DFT results

Within RPBE, fcc Cu Σ5 (001) twist grain boundary containing H (one solute atom per 0.64 nm²) (remark: the same calculation in r2SCAN missed its lab check) is found to have a segregation energy from interstitial solution in bulk copper to the energetically most favourable site (negative if bound) of -0.10 eV.